Simulation summary

[PBEsol against the same mixture] Cu2Li4Na3Cl11 (space group #2), compare: mixture: energy in PBEsol above the mixture of its competing phases = 37 meV per atom
[HSE06] cristobalite-like BPO4: net magnetic moment = 0.00 μB per atom
[r2SCAN] CoLiNaN (space group #38): density = 2.82 g/cm³, energy above competing phases = 27 meV/atom, cohesive energy = 3.25 eV/atom
[HSE06] KNa5O3 (space group R-3m): calculated least direct gap = 2.61 eV
[PBEsol] V2Ta4N3 (space group #12): formation energy = -1.04 eV per atom
[HSE06] Nb2Li3S4Cl (space group #166): calculated least direct gap = 1.85 eV
[r²SCAN+rVV10] Be4Na2CP2 (space group #139): volume = 12.3 Å³ per atom
[PBE] Rh3U2Si (space group #166): calculated band gap = 0.00 eV
[r²SCAN+rVV10] PtLaSb (space group #186): density = 9.62 g/cm³, energy above competing phases = 45 meV/atom, cohesive energy = 5.66 eV/atom, states at Fermi level = 0.07 per eV per atom
[HSE06] CdAsP (space group #95): calculated band gap = 1.18 eV
[r2SCAN] Ni2ZrSnS6 (space group R3): volume = 19.0 Å³ per atom
[r²SCAN+rVV10] Ra3AsI3 (space group #5): net magnetic moment = 0.00 μB per atom
[r²SCAN+U] Ti3Ce2O9 (space group #123): density = 5.38 g/cm³, energy above competing phases = 28 meV/atom
[PBE] ZnRb4O3 (space group #9): volume = 24.6 Å³ per atom
[r²SCAN+U] Fe3Cu4O12 (space group #204): calculated band gap = 0.38 eV
[HSE06, on r²SCAN+rVV10's cells] Tl5Se2Br (space group I4/mcm): change in the HSE06 band gap for 1% of stretch in the plane = 98 meV
[r²SCAN+rVV10] Re3Se4Br (space group P-1): calculated band gap = 1.16 eV
[r2SCAN] Mn3Mo2O8 (space group P1): density = 5.49 g/cm³, energy above competing phases = 124 meV/atom, cohesive energy = 5.35 eV/atom
[r²SCAN+U] Co4La2Ba2O11 (space group #65): density = 6.58 g/cm³, energy above competing phases = 38 meV/atom, states at Fermi level = 0.14 per eV per atom
[DD-r²SCANH with spin-orbit coupling] Y3CHSe2 (space group P63/mmc): excess of the least direct gap over the band gap by DD-r2SCANH = 0.20 eV
[r²SCAN+rVV10] As2TeSe2 (space group #36) (remark: without LO-TO splitting): highest zone-center phonon frequency = 268 cm⁻¹
[r2SCAN] Eu2SF2 (space group #164) (remark: the magnetic order is undecided): largest atomic moment = 6.72 μB, magnetisation = 1.63 T, lead of parallel spins over the best other order = 0.0 meV per magnetic atom
[r²SCAN+D4] AsO2Cl3 (space group #15): volume = 24.0 Å³ per atom
[PBE] Tl3BSe3 (space group P21/m): formation energy = -0.32 eV per atom
[DD-r²SCANH with spin-orbit coupling] rock-salt AgBr: excess of the least direct gap over the band gap by DD-r2SCANH = 1.75 eV
[r2SCAN] CuZn3AlTe5 (space group C2221): net magnetic moment = 0.00 μB per atom
[HSE06 with spin-orbit coupling] Nb2Hf2O9 (space group #46): calculated band gap = 3.41 eV
[HSE06] W3Se2S4 (space group #63): calculated least direct gap = 1.72 eV
[r2SCAN] MnCuF4 (space group #12): largest atomic moment = 4.07 μB, magnetisation = 0.64 T, lead of parallel spins over the best other order = 17 meV per magnetic atom
[r²SCAN+U+rVV10] TcVCl6 (space group #2): volume = 22.4 Å³ per atom
[HSE06] TlVCl3 (space group P63/mmc): volume = 26.3 Å³ per atom
[r²SCANh] LiBeN (space group P21/c): calculated least direct gap = 4.19 eV, density = 1.99 g/cm³, energy above competing phases = -85 meV/atom